Simulation summary

orthorhombic V₃Ni₄Pt₄ (Immm) / r2SCAN meta-GGA / average V Bader charge 1.22 e / average Ni Bader charge 0.01 e / average Pt Bader charge -0.92 e
tetragonal LaZn₂Ga₂ (P4/nmm) / r2SCAN meta-GGA / average La Bader charge 1.47 e / average Zn Bader charge -0.28 e / average Ga Bader charge -0.45 e
monoclinic CoIr₂ (Cm) / r2SCAN meta-GGA / average Co Bader charge 0.49 e / average Ir Bader charge -0.25 e
orthorhombic LaYGa₃ (Cmcm) / r2SCAN meta-GGA / average La Bader charge 1.45 e / average Y Bader charge 1.60 e / average Ga Bader charge -1.02 e
C16H8F6O6S2 (P-1) / r²SCAN+rVV10 / average C Bader charge 0.28 e / average H Bader charge 0.08 e / average O Bader charge -1.31 e / average S Bader charge 3.33 e / average F Bader charge -0.67 e
Pd3CuS (P21) / r2SCAN meta-GGA / average Pd Bader charge 0.02 e / average Cu Bader charge 0.33 e / average S Bader charge -0.38 e
trigonal CaTiTeO₆ (P-31c) / r2SCAN meta-GGA / average Ca Bader charge 1.69 e / average Ti Bader charge 2.36 e / average Te Bader charge 3.45 e / average O Bader charge -1.25 e
V2Fe4GeSi (P4/mmm) / r2SCAN meta-GGA / average V Bader charge 0.97 e / average Fe Bader charge -0.31 e / average Ge Bader charge -0.43 e / average Si Bader charge -0.27 e
orthorhombic CoRh₂Al₈ (Immm) / r2SCAN meta-GGA / average Co Bader charge -2.12 e / average Rh Bader charge -4.35 e / average Al Bader charge 1.35 e
triclinic C₄H₁₂Cu₃N₂₀ (P-1) / r²SCAN+rVV10 / average Cu Bader charge 1.12 e / average C Bader charge 0.31 e / average N Bader charge -0.30 e / average H Bader charge 0.11 e
KScO2 (R-3m) / r2SCAN meta-GGA / average K Bader charge 0.81 e / average Sc Bader charge 2.06 e / average O Bader charge -1.43 e
orthorhombic Pd₅Au₆Zn (Cmmm) / r2SCAN meta-GGA / average Pd Bader charge 0.03 e / average Au Bader charge -0.14 e / average Zn Bader charge 0.71 e